β-Si3N4, Fe(i), net spin moment: 4 μB for charge +2, 3 μB for charge +1 by HSE06 hybrid DFT => (2+/1+) charge transition level above the VBM 1.45 eV, (2+/1+) charge transition level below the CBM 4.32 eV
Ni on S's site in free-standing monolayer 2H-WS2 by dielectric-dependent range-separated hybrid r2SCAN (remark: such values missed their lab check) => (1+/0) charge transition level above the VBM 0.30 eV, (1+/0) charge transition level below the CBM 2.63 eV, CTL (+1/0) w.r.t. vacuum -6.13 eV, (0/1-) charge transition level above the VBM 2.44 eV, (0/1-) charge transition level below the CBM 0.49 eV, CTL (0/-1) w.r.t. vacuum -3.99 eV
A-La2O3, C(La) by r2SCAN with HSE06 band edges (remark: r2SCAN misplaces the host's 4f levels; the host's gap may be too narrow; this method missed its lab check) => (1+/1-) charge transition level above the VBM 3.91 eV, (1+/1-) charge transition level below the CBM 1.37 eV
substitutional Ta on the Mo site in freestanding 2H-MoTe2 monolayer by HSE06 hybrid DFT (remark: such values missed their lab check) => (0/1-) charge transition level above the VBM 0.50 eV, (0/1-) charge transition level below the CBM 1.07 eV, CTL (0/-1) w.r.t. vacuum -4.72 eV
substitutional OH on the Se site in freestanding single-layer 1T-HfSe2 by HSE06 hybrid DFT (remark: such values missed their lab check) => (1+/1-) charge transition level above the VBM 1.12 eV, (1+/1-) charge transition level below the CBM 0.24 eV, CTL (+1/-1) w.r.t. vacuum -5.02 eV
potassium adatom on free-standing monolayer hexagonal BN by r2SCAN+rVV10 (remark: such values missed their lab check) => (1+/0) charge transition level above the VBM 2.81 eV, CTL (+1/0) w.r.t. vacuum -3.23 eV
N on O's site in amorphous In-Ga-Zn oxide (In:Ga:Zn = 2:3:1), at an O site originally bonded to Ga at 1.94 Å, Ga at 2.06 Å, In at 2.23 Å, In at 2.37 Å by r2SCAN meta-GGA (remark: a learned potential made the glass; not checked against measurements, and a related check on crystals missed; one site in one model) => (1+/1-) charge transition level above the VBM 0.79 eV
extra Mo atom in amorphous SiOₓ with x = 1.5, average of the lowest-energy sites of the cells by DD-PBE0 on r2SCAN geometries (remark: not checked against measurements; the glass is a bond-switching model; this method may prefer other sites) => (2+/1+) charge transition level above the VBM 1.18 eV, (1+/0) charge transition level above the VBM 2.15 eV
wurtzite GaN in P63mc, interstitial Pt, in its lowest form at each charge by r2SCAN meta-GGA (remark: not checked against measurements) => (2+/1+) charge transition level above the VBM 0.25 eV, pressure dependence of the (+2/+1) level above E_V, d(E_T − E_V)/dP -1 meV/GPa, pressure coefficient of E_C − ε(+2/+1) 37 meV/GPa
W_i (within the layer) in free-standing monolayer WSSe (Janus 2H) by r2SCAN+rVV10 with spin–orbit coupling (remark: the same atoms are lower as another defect; a charge between them is left out, and may be lower; such values missed their lab check) => (0/2-) charge transition level above the VBM 1.84 eV, (0/2-) charge transition level below the CBM -0.26 eV, CTL (0/-2) w.r.t. vacuum -3.59 eV
theta-Al2O3 in C2/m, Mg on Al's site, in its lowest form at each charge by HSEsol (remark: not checked against measurements) => (1+/0) charge transition level above the VBM 0.11 eV, pressure dependence of the (+1/0) level above E_V, d(E_T − E_V)/dP -7 meV/GPa, pressure coefficient of E_C − ε(+1/0) 52 meV/GPa
diamond cubic Si in Fd-3m, Pt on Si's site next to interstitial Na, net spin 0 μB at charge +1 and 1 μB at charge 0 by HISS (remark: the spin is unsure; this method missed its lab check) => (1+/0) charge transition level above the VBM 0.65 eV, (1+/0) charge transition level below the CBM 0.77 eV
zinc-blende ZnTe, Ge(Te) by r2SCAN+rVV10 with HSE06 band edges (remark: spin-orbit coupling matters here, and is left out; may be too deep) => (1+/0) charge transition level above the VBM 0.26 eV, (1+/0) charge transition level below the CBM 2.06 eV
4H-SiC in P63mc, Ni on Si's site, on the hexagonal site of Si, net spin 3 μB at charge -1 and 2 μB at charge -2 by HSE06 hybrid DFT => (1-/2-) charge transition level above the VBM 2.27 eV, (1-/2-) charge transition level below the CBM 0.87 eV
tetragonal BaTiO3 in No. 99, B(i) by r2SCAN with HSE06 band edges + a hydrogenic model with r2SCAN's band mass (remark: the perfect host is probably unstable at 0 K; a lower state may be missing; the host's gap is unsure) => (3+/2+) charge transition level above the VBM 3.30 eV, (3+/2+) charge transition level below the CBM 0.01 eV, (2+/1+) charge transition level above the VBM 3.30 eV, (2+/1+) charge transition level below the CBM 0.00 eV, (1+/0) charge transition level above the VBM 3.31 eV, (1+/0) charge transition level below the CBM 0.00 eV
substitutional Ga on the Se site in freestanding 2H-WSe2 monolayer by rev-vdW-DF2 (remark: such values missed their lab check) => (1+/0) charge transition level above the VBM 0.66 eV, (1+/0) charge transition level below the CBM 0.94 eV, CTL (+1/0) w.r.t. vacuum -4.65 eV, (0/1-) charge transition level above the VBM 0.76 eV, (0/1-) charge transition level below the CBM 0.84 eV, CTL (0/-1) w.r.t. vacuum -4.55 eV
excess Ru atom in non-crystalline Si4O5N2, average of the lowest-energy sites of the cells by HSE06 on r2SCAN geometries (remark: not checked against measurements; a learned potential made the glass) => (2+/1+) charge transition level above the VBM 0.97 eV, (1+/0) charge transition level above the VBM 2.47 eV, (0/1-) charge transition level above the VBM 3.56 eV
substitutional Ni on the Mo site in freestanding 2H-MoSe2 monolayer by dielectric-dependent range-separated hybrid r2SCAN (remark: such values missed their lab check) => (1+/0) charge transition level above the VBM 0.50 eV, (1+/0) charge transition level below the CBM 1.93 eV, CTL (+1/0) w.r.t. vacuum -5.48 eV, (0/1-) charge transition level above the VBM 1.59 eV, (0/1-) charge transition level below the CBM 0.85 eV, CTL (0/-1) w.r.t. vacuum -4.40 eV
Pb substituting for In in free-standing monolayer InSe by rev-vdW-DF2 (remark: such values missed their lab check) => (1+/0) charge transition level above the VBM 0.78 eV, (1+/0) charge transition level below the CBM 0.68 eV, CTL (+1/0) w.r.t. vacuum -5.38 eV, (0/1-) charge transition level above the VBM 1.37 eV, (0/1-) charge transition level below the CBM 0.09 eV, CTL (0/-1) w.r.t. vacuum -4.79 eV
an extra Ag atom in amorphous SiO2, mean over cells' lowest sites by r2SCAN+rVV10 on r2SCAN geometries (remark: not checked against measurements; a learned potential made the glass; an electronic state is unsure; inside a band) => (2+/1+) charge transition level above the VBM -0.88 eV
orthorhombic Ta3N5, O(i) by DD-RSH-CAM (remark: a lower state may be missing; this method missed its lab check) => (0/2-) charge transition level above the VBM 1.84 eV, (0/2-) charge transition level below the CBM 0.46 eV
monoclinic ZrO2 in No. 14, C(O)-V(O) complex, global-minimum configuration found for each charge state by r2SCAN meta-GGA (remark: its two charges lie on unlike sites or axes; not checked against measurements) => (1-/2-) charge transition level above the VBM 4.00 eV, pressure dependence of the (-1/-2) level above E_V, d(E_T − E_V)/dP 8 meV/GPa, pressure coefficient of E_C − ε(-1/-2) -8 meV/GPa
nitrogen substituting for oxygen in amorphous indium gallium oxide with In:Ga = 1:2, 3-fold O site, pre-defect bonds to Ga of 1.86/1.87/2.06 Å by HSE06 hybrid DFT (remark: a learned potential made the glass; not checked against measurements, and a related check on crystals missed; one site in one model) => (1+/1-) charge transition level above the VBM 1.78 eV
diamond-cubic Ge in Fd-3m, Se on Ge's site by G0W0@r2SCAN + r2SCAN relaxation energies (remark: an unsure finite-size correction; a charge may not be stable; spin-orbit coupling matters here, and is left out; not converged with the cell's size; not checked against measurements) => (2+/1+) charge transition level above the VBM 0.30 eV; vs lab value: Ge (Fd-3m): defect level above the valence band = 0.22 eV (single crystal, for Se, Se+ level, double donor, Hall effect)
o-HfO2 in No. 29, Si(O), Wyckoff 4a site, coordinated by 3 Hf and 1 O, mean neighbour distance 2.21 Å by r2SCAN with HSE06 band edges (remark: a charge may not be stable; the host's gap may be too narrow) => (2+/1+) charge transition level above the VBM 3.91 eV, (2+/1+) charge transition level below the CBM 2.17 eV, (1+/0) charge transition level above the VBM 3.92 eV, (1+/0) charge transition level below the CBM 2.16 eV
Ir_i in a-SiN:H ([H] = 20 at.%), average of the lowest-energy sites of the cells by r2SCAN+rVV10 on r2SCAN geometries (remark: not checked against measurements; the glass is a bond-switching model) => (1+/1-) charge transition level above the VBM 1.64 eV
zircon-type HfSiO4, As(Hf) by DD-RSH-CAM (remark: this method missed its lab check) => (1-/2-) charge transition level above the VBM 7.21 eV, (1-/2-) charge transition level below the CBM 1.66 eV, (2-/3-) charge transition level above the VBM 7.74 eV, (2-/3-) charge transition level below the CBM 1.12 eV
alpha-AlF3 in R-3c, Ta on Al's site by G0W0@r2SCAN + r2SCAN relaxation energies (remark: spin-orbit coupling matters here, and is left out; less sure for a partly filled d or f shell; an unsure finite-size correction; the host's gap may be too narrow; not converged with the cell's size; not checked against measurements) => (2+/1+) charge transition level above the VBM 6.33 eV
Re on Mo's site in free-standing monolayer MoS2 (2H) under 4% biaxial tension by dielectric-dependent range-separated hybrid r2SCAN (remark: depends on the cell's size; such values missed their lab check) => (1+/0) charge transition level above the VBM 0.97 eV, (1+/0) charge transition level below the CBM 0.79 eV, CTL (+1/0) w.r.t. vacuum -5.39 eV
nitrogen substituting for oxygen in amorphous indium zinc oxide with In:Zn = 5:1, O site, originally CN = 4 with r(O–In) = 2.08, 2.13, 2.17, 2.27 Å by HSE06 hybrid DFT (remark: a learned potential made the glass; not checked against measurements, and a related check on crystals missed; one site in one model) => (1+/1-) charge transition level above the VBM 1.20 eV
an extra Li atom in amorphous Si2N2O, mean over cells' lowest sites by DD-PBE0 on r2SCAN geometries (remark: not checked against measurements; a learned potential made the glass; the guest binds to a flaw of the glass in some cells; charge or spin leaves the guest in some cells) => (1+/0) charge transition level above the VBM 3.84 eV
monoclinic ordered In0.125Al0.875N in No. 8, Cr(In), atomically ordered alloy by r2SCAN with HSE06 band edges (remark: less sure for a partly filled d or f shell; the host's gap may be too narrow; this method missed its lab check) => (2+/1+) charge transition level above the VBM 0.59 eV, (2+/1+) charge transition level below the CBM 3.94 eV, (1+/0) charge transition level above the VBM 2.90 eV, (1+/0) charge transition level below the CBM 1.63 eV, (0/1-) charge transition level above the VBM 3.86 eV, (0/1-) charge transition level below the CBM 0.67 eV